{"compound": "indium nitride", "experiment": "Debye temperature 674 K (300 K)", "method": "PBEsol", "G_Hill [GPa]": 54.28, "VRH Young's modulus [GPa]": 143.6, "Poisson's ratio ν_H in the Hill approximation": 0.323, "longitudinal wave velocity of the polycrystalline aggregate [km/s]": 5.484, "transverse elastic wave velocity in the polycrystal [km/s]": 2.804, "Debye temperature from elastic wave velocities [K]": 375.2}
{"compound": "ordered Sr₀.₅Ca₀.₅I₁.₅Br₀.₅", "space_group": "C2/m", "method": "LDA", "hole effective mass (harmonic mean over directions) [mₑ]": 0.641}
{"compound": "Hg₃Bi₂I₂", "space_group": "P1̄", "method": "HSE06+D3(BJ)", "heat of formation [eV/atom]": -0.25}
{"compound": "ordered BeTe₀.₅Se₀.₅", "space_group": "Cmmm", "method": "r2SCAN", "hole effective mass (harmonic mean over directions) [mₑ]": 0.473, "maximum phonon frequency at Γ (simulation cell) [cm^-1]": 539.0, "formation energy referenced to the P42/mnm phases of BeSe and BeTe [meV/atom]": 22.16}